[HSE06-D3(BJ)//r2SCAN+rVV10] dimerized Si(100)-(2×1) with one terminal Si-H bond per dimer atom, etch step (*Si)2(*SiH)SiCl + H2O(g) → (*Si)2SiCl(OH) + *SiH2 (H2O breaking the Si-Si dimer bond), 1.18 nm² cell (remark: its k-points omit Γ, so the gap may be too wide): computed E_gap (thin slab, incl. surface states, before reaction) = 2.10 eV, highest occupied orbital energy of the initial slab on the absolute vacuum scale = -5.71 eV, E_LUMO (slab, before reaction, vs. vacuum) = -3.61 eV, computed E_gap (thin slab, incl. surface states, TS) = 2.13 eV, computed thin-slab energy gap with the products still on the surface, taking surface states into account = 2.15 eV
[r2SCAN+rVV10] α-cristobalite SiO2(101) slab with 4.9 single Si–OH groups per square nanometer of surface, reaction O-GaMe2* + O → O-GaMe(CH2)* + OH (hydrogen abstraction by a radical; following O-H* + GaMe3 → O-GaMe2* + CH4; the grafted Ga is bonded to one O and one OH of the surface), 1.63 nm² cell: computed energy gap of the unreacted thin slab including surface states = 5.27 eV, computed energy gap of the thin slab including surface states at the reaction's saddle point = 1.77 eV, computed HOMO–LUMO gap of the thin slab after reaction (including surface states, any gaseous by-product removed) = 3.04 eV
[r2SCAN+rVV10] amorphous Si3N4 with 4.3 NH2 and 4.3 NH per nm², etch step (*N)2SiF2 + HCl(g) → (*N)SiClF2 + *NH (HCl breaking the Si-N back bond; once the site has reacted with 1 HF; the site also has a dative bond to *NH), at the Si that starts bonded to F at 1.64, F at 1.68, N at 1.86, N at 1.96 and N at 1.97 Å, whose 1.86 Å bond breaks, 1.16 nm² cell (remark: one patch of a glass that a learned potential made; one site of one small amorphous model; the surface is metastable, as it has a lower form): computed E_gap (thin slab, incl. surface states, before reaction) = 3.73 eV